Calculated properties

Formula, Space group, System, Functional, Remark, Long-time d-shell moment in the paramagnet (maximum over sites) [Bohr magnetons], Largest equal-time local magnetic moment of any d shell [Bohr magnetons]
Ga2NiHf6, P-62m, -, PBEsol+DMFT, -, 0.030, 1.068
Mn3Rb2O4, P-1, -, PBEsol+DMFT, not the ground state, 4.814, 4.833
Al2Mn2YC, P4/mmm, -, PBEsol+DMFT, -, 1.015, 2.142
AlB2-type TiB2, P6/mmm, "Ga substituting for Ti, 1 in 8", PBEsol+DMFT, -, 0.021, 1.557